[r2SCAN meta-GGA] Ta3Co3BeP2 (P-62m): net moment = 0.0 μB/atom
[r2SCAN+rVV10] KNa(NO3)2 (R-3): volume = 14 Å³/atom
[r2SCAN meta-GGA] trigonal lithium strontium hydride (LiSrH₃) (P3̄m1, No. 164): density = 2.96 g/cm³, energy above competing phases = 7 meV/atom, cohesive energy = 2.68 eV/atom; vs measured: LiSrH3 (perovskite, Pm-3m): density = 2.877 g/cm³ (X-ray powder diffraction)
[r2SCAN+rVV10] hexagonal CuTi₃Zr₂Sb₃ (P6₃/mcm, No. 193): density = 7.42 g/cm³, energy above competing phases = 72 meV/atom, cohesive energy = 4.95 eV/atom, states at Fermi level = 0.56 per eV per atom